DFT results

1. sodium magnesium arsenide NaMgAs [P4/nmm], (001) surface, film thickness 21.6 Å: PBE electron affinity 2.02 eV
2. magnesium sulfide MgS, (001) slab, about 10 Å thick, with zinc in place of the outermost magnesium: HSE06@PBE computed smallest direct gap 2.568 eV
3. aluminum bromide AlBr₃ [C2/m], 2D sheet, 3-layer slab: PBE+D3(BJ) computed smallest direct gap 3.796 eV
4. beta-Ge₃N₄: PBE0@PBE computed widest gap near the Fermi level 3.883 eV, computed gap between filled and empty levels 3.883 eV
5. GeSb2Se4 [R3m]: HSE03 computed band gap 0.30 eV
6. SbTaS₂Se₂ [P-6m2]: PBE+D3(BJ) energy of formation -0.39 eV/atom
7. ZrSSe [P3m1], sheet, 2 layers: PBE+D3(BJ) (remark: doubtful) electron affinity 5.20 eV
8. L10 MgIn (110), film thickness 6.9 Å: PW91 (remark: doubtful: it includes the strain energy of another functional's geometry) surface energy 0.56 J/m2
9. Y4AsPS3 [P-6m2]: LDA elastic Debye temperature 322.8 K
10. tantalum niobium carbide TaNbC₂ [P-6m2], (11-20) surface, film thickness 7.6 Å: PBEsol density of states within about 0.2 eV of the Fermi level 0.406 states/eV per atom
11. Bi₃SbTe₆ [Cm], neutral antimony-on-bismuth antisite (Sb(Bi)) (site 3 of 3), supercell size: 30 atoms, reference: pure elements: SevenNet-0+D3(BJ) (machine-learned potential) defect formation energy 0.26 eV
12. titanium nickel silicide TiNiSi₄ [R-3m]: LDA (remark: doubtful: it includes the strain energy of another functional's geometry) energy of formation -0.38 eV/atom
13. Hg₂MgSTe₂ (100) [Imm2], film thickness 8.9 Å: r2SCAN ionization energy 5.49 eV
14. magnesium zinc oxide MgZn₃O₄ [Amm2], (010) surface, film thickness 11.9 Å: rigid-ion Morse (force field) surface energy 2.84 J/m2
15. yttrium aluminum indium nitride Y₂AlInN₄ [Pmm2]: PBE mean electron mass 0.48 m_e
16. Ti₂CN [Pmmn]: PBEsol density of states within about 0.2 eV of the Fermi level 0.283 states/eV per atom